[collision-limit rate theory on PW6B95-D3(BJ)//ωB97X-D3(BJ)] metathesis reaction TaHBr4 + BH3 → TaH2Br3 + BH2Br in the gas phase (remark: not checked against measurements; no saddle was found, and the real rate may be far lower): log10 k∞ at 100 °C (upper limit, k∞ in cm³ molecule⁻¹ s⁻¹) = -16.2, log10 k∞ at 200 °C (upper limit, k∞ in cm³ molecule⁻¹ s⁻¹) = -14.5, log10 k∞ at 300 °C (upper limit, k∞ in cm³ molecule⁻¹ s⁻¹) = -13.4, log10 k∞ at 400 °C (upper limit, k∞ in cm³ molecule⁻¹ s⁻¹) = -12.6
[collision-limit rate theory on PW6B95-D3(BJ)//ωB97X-D3(BJ)] protolytic ligand substitution of IrCl(CO)3(g) with (CH3)2NNH2(g) that produces Ir(CH3N(CH3)NH)(CO)3(g) and releases HCl(g) (remark: the same calculation in ωB97M-V missed its lab check on rates; no saddle was found, and the real rate may be far lower): log10 k∞ at 100 °C (upper limit, k∞ in cm³ molecule⁻¹ s⁻¹) = -21.7, log10 k∞ at 200 °C (upper limit, k∞ in cm³ molecule⁻¹ s⁻¹) = -19.5, log10 k∞ at 300 °C (upper limit, k∞ in cm³ molecule⁻¹ s⁻¹) = -18.0, log10 k∞ at 400 °C (upper limit, k∞ in cm³ molecule⁻¹ s⁻¹) = -16.9